Computed values

| compound | space group | theory | remark | result |
|---|---|---|---|---|
| monoclinic Pa2Na3KSe6 | C2/m, monoclinic | r²SCAN+rVV10 | - | theoretical band gap 0.70 eV |
| tetragonal ZnFeV | I4mm, tetragonal | r²SCAN | - | field gradient Vzz (Zn) -3.03 ×10²¹ V/m²; field gradient's asymmetry (Zn) 0.00; quadrupole coupling size (Zn) 8.93 MHz; highest NQR line (Zn) 2.68 MHz |
| monoclinic PtNi3Si4 | P2_1/m, monoclinic | r²SCAN | - | bulk modulus 184 GPa |
| orthorhombic AgVO3·H2O | Pnma, orthorhombic | r²SCAN+rVV10 | - | electron mass within layers 6.2 m_e; electron density of states mass 15 m_e; effective density of conduction states at 300 K 1.5e+21 per cm³; distance to the next conduction band 0.00 eV; hole mass 15 m_e; hole mass within layers 13 m_e |
| tetragonal MoPa2MnO8 | I-4m2, tetragonal | HSE06 | - | theoretical least direct gap 3.29 eV |
| ReGa3 | P42/mnm | r²SCAN | - | absorption of a small sphere in water (400 to 700 nm) 8.9 μm²/μm³; absorption of a small sphere in water (700 to 1350 nm) 3.7 μm²/μm³ |
| CaFeV(P2O7)2 | P1 | r²SCAN+U shifted to the HSE06 gap | - | refractive index at 589 nm (nearly perpendicular to the bc plane) 1.66; refractive index at 589 nm (at 31° from b) 1.77; refractive index at 589 nm (at 35° from c) 1.92 |
| CsK3As2O5 | Cm | r²SCAN | - | mean electron effective mass 1.40 m_e |
| tetragonal HgAg2I4 | - | r²SCAN+rVV10 | - | electrons per atom (filled shells, Ag 4d) 9.9; band centre from the valence band top (filled shells, Ag 4d) -2.90 eV; electrons per atom (filled shells, Hg 5d) 10; band centre from the valence band top (filled shells, Hg 5d) -6.59 eV; electrons per atom (filled shells, I 5p) 5.4; band centre from the valence band top (filled shells, I 5p) -2.19 eV |
| trigonal Zn2Pt2ZrSc | P-3m1, trigonal | r²SCAN | - | colour CIELAB (L*) 74; colour CIELAB (a*) 0.00; colour CIELAB (b*) -5; colour CIELAB (C*) 5 |
| monoclinic Au2Pt | C2/m, monoclinic | r²SCAN | - | formation energy 0.03 eV/atom |
| cubic AlMo2Ti | F-43m, cubic | r²SCAN | - | states at the Fermi level per eV per atom of its element (Ti 3d) 1.85; states at the Fermi level per eV per atom of its element (Mo 4d) 0.77; states at the Fermi level per eV per atom of its element (Al 3p) 0.16 |
| tetragonal CuNi4La2P3 | P-4m2, tetragonal | r²SCAN | - | band centre from the Fermi level (filled shells, Cu 3d) -3.18 eV; electrons per atom (filled shells, P 3p) 3.8; band centre from the Fermi level (filled shells, P 3p) -4.20 eV |
| tetragonal MoBi14O24 | I4/m, tetragonal | r²SCAN shifted to the HSE06 gap | - | refractive index at 589 nm (across c) 2.39; refractive index at 589 nm (along c) 2.12 |
| Ba2AgAu | Pmc21 | r²SCAN | - | electrons per atom (filled shells, Ba 5p) 6.0; band centre from the Fermi level (filled shells, Ba 5p) -14.40 eV; electrons per atom (filled shells, Ag 4d) 9.9; band centre from the Fermi level (filled shells, Ag 4d) -5.05 eV; electrons per atom (filled shells, Au 5d) 9.8; band centre from the Fermi level (filled shells, Au 5d) -4.54 eV |
| AgTi3S6 | P-31c | r²SCAN | metallic, and in good metals electrons carry most of the heat | electronic thermal conductivity by Wiedemann Franz at 300 K 7.3 W/(m K); bulk over shear modulus 1.96; longitudinal sound speed 4.85 km/s; transverse sound speed 2.68 km/s; mean sound speed 2.98 km/s; Debye temperature 329 K; minimum lattice thermal conductivity 0.78 W/(m K) |
| Tl3ErSb2S6 | C2/m | r²SCAN+rVV10 | - | electrons per atom (filled shells, Tl 6s) 1.9; band centre from the valence band top (filled shells, Tl 6s) -4.51 eV; electrons per atom (filled shells, Tl 6p) 1.0; electrons per atom (filled shells, Er 5d) 1.8; electrons per atom (filled shells, Sb 5s) 1.9; band centre from the valence band top (filled shells, Sb 5s) -7.81 eV |
| tetragonal GaCoCu2 | P4/mmm, tetragonal | r²SCAN | - | quadrupole coupling size (Co) 30.7 MHz; highest NQR line (Co) 6.58 MHz; field gradient Vzz (Ga) 2.50 ×10²¹ V/m²; field gradient's asymmetry (Ga) 0.00; quadrupole coupling size (Ga) 10.3 MHz; highest NQR line (Ga) 5.16 MHz |
| triclinic C28H38Cl2Cu2N2P2PtS2 | P-1, triclinic | r²SCAN+rVV10 | - | theoretical least direct gap with spin-orbit coupling 2.66 eV |
| hexagonal CoZr2PTe | P6_3/mmc, hexagonal | r²SCAN | - | resistivity times mean free path along worst axis 388 ×10⁻¹⁶ Ω m² |
| orthorhombic Pt3Mo5 | Cmmm, orthorhombic | r²SCAN | - | interband ε2 (0.5 eV) 132; interband ε2 (0.75 eV) 91; interband ε2 (1 eV) 67; interband ε2 (1.25 eV) 55; interband ε2 (1.5 eV) 43; interband ε2 (2 eV) 33 |
| 5H-CaAlSi | P-6m2 | r²SCAN | - | mean interband ε2 from 800 to 2500 nm 16 |
| Sr3Pd2Sn4 | C2/m | r²SCAN | - | field gradient Vzz (Pd) 13.9 ×10²¹ V/m²; field gradient's asymmetry (Pd) 0.23; quadrupole coupling size (Pd) 222 MHz; highest NQR line (Pd) 65.8 MHz |
| orthorhombic ZrI2Br | Cmcm, orthorhombic | r²SCAN+rVV10 | - | formation energy -1.26 eV/atom |